Simulation summary

According to r2SCAN meta-GGA, hexagonal KTlO$_2$ in P6$_3$/mmc, hexagonal has a theoretical bandgap energy of 1.33 eV.
At the HSE06 hybrid DFT level, Ba3Ga3NbSi2O14 in P321 shows a theoretical bandgap energy of 5.21 eV.
According to an optimally tuned hybrid with spin-orbit coupling, rock salt barium oxide in Fm$\bar{3}$m, cubic has a theoretical bandgap energy of 3.92 eV. Experiment gives it a band gap of 4.2 eV (single crystal).
At the evGW0 level, Ba3Sn2O7 in I4/mmm shows a theoretical bandgap energy of 4.32 eV.
At the r2SCAN meta-GGA level, tetragonal FeAl$_5$ in I4/mcm, tetragonal shows a theoretical bandgap energy of 0.00 eV.
At the HSE06 hybrid DFT level, rhombohedral Cu$_3$NbTe$_3$S in R3m, rhombohedral shows a theoretical bandgap energy of 1.49 eV.
According to r2SCAN meta-GGA, Ba(BF4)2 in C2/m (no spin) has a theoretical bandgap energy of 9.15 eV.
According to HSE06+D3, hexagonal CeOBr$_2$ in P6$_3$/mmc, hexagonal has a theoretical bandgap energy of 2.03 eV.
According to r2SCAN meta-GGA, triclinic Na$_6$Hf$_2$O$_7$ in P$\bar{1}$, triclinic has a theoretical bandgap energy of 3.45 eV.
According to r2SCAN+U, monoclinic TlV$_4$O$_8$ in Cm, monoclinic has a theoretical bandgap energy of 0.42 eV.
At the HSE06 hybrid DFT level, orthorhombic yttrium manganite in Pnma, orthorhombic shows a theoretical bandgap energy of 2.72 eV. Experiment gives YMnO3 (hexagonal, P63cm) an optical gap of 1.28 eV (single crystal, 298 K, absorption edge).
According to HSE06 hybrid DFT, ZnIn2SnO6 in R3 has a theoretical bandgap energy of 2.95 eV.